Simulation summary

C replacing one S atom in an isolated Janus MoSSe monolayer of 2H type / dielectric-dependent range-separated hybrid r²SCAN (remark: such values missed their lab check) / (0/+) thermodynamic transition level above the valence band edge 0.15 eV / (0/+) thermodynamic transition level below the conduction band edge 2.45 eV / (+1/0) charge transition level relative to the vacuum level -6.19 eV / (-/0) thermodynamic transition level above the valence band edge 1.71 eV / (-/0) thermodynamic transition level below the conduction band edge 0.88 eV / (0/-1) charge transition level relative to the vacuum level -4.62 eV
bulk GaF3 (R-3c), etch reaction GaF3(s) + Hacac(g) → GaF2(acac)(g) + HF(g) / rev-vdW-DF2//r²SCAN+rVV10 (remark: only r2SCAN+rVV10 has a lab check's verdict) / total reaction energy per atom removed 1.30 eV
Mg2Cu3Si (P6_3/mmc) / r²SCAN + Boltzmann transport (remark: this method missed its lab check) / a-axis electron mean free path at 295 K, ρλ/ρ_ph 20.5 nm / c-axis electron mean free path at 295 K, ρλ/ρ_ph 21.3 nm / a-axis electron mean free path at 295 K (current-weighted average) 22.3 nm / c-axis electron mean free path at 295 K (current-weighted average) 21.8 nm
reaction MoO(acac)2(OH)* → MoO2(acac)2* + H* on Mo(321), acac: acetylacetonate / harmonic transition-state theory on rev-vdW-DF2 (remark: this method missed its lab check on barriers) / log₁₀ of the forward rate constant k_f (s⁻¹) at 200 °C 5.6 / log₁₀ of the forward rate constant k_f (s⁻¹) at 300 °C 7.0 / log₁₀ of the forward rate constant k_f (s⁻¹) at 400 °C 7.9